Computed values

Nb2PbBaO6 (P4mm, no. 99), +2% isotropic strain within the (001) plane; GGA-PBEsol (remark: doubtful); energy relative to the unstrained cell 11.33 meV/atom
CuCo4 (Cm, no. 8), -2% uniaxial strain parallel to [100]; MEAM (force field); energy relative to the unstrained cell 3.317 meV/atom; uniaxial stress, positive in tension -4.737 GPa
Al5P4As (Imm2, no. 44), -2% uniaxial strain parallel to [100]; PBE+D3(BJ); electron effective mass 0.33 electron masses
Mg3B5C (Amm2), -1.2% biaxial strain in the (010) plane; GGA-PBE; density of states within about 0.2 eV of the Fermi level 0.148 states/eV per atom; energy relative to the unstrained cell 3.689 meV/atom; mean in-plane stress, positive in tension -5.107 GPa
Bi3Sb (Cm, no. 8); revPBE; calculated band gap 0.00 eV
La2CoSnO6 (P4/mmm), at 6 GPa; vdW-DF-C09; calculated band gap 0.00 eV
Bi2VAsO8 (I-4); GGA-PBE; hole mass (harmonic mean over directions) 1.189 m_e
CuBr2, 2D sheet; LDA; calculated band gap 0.00 eV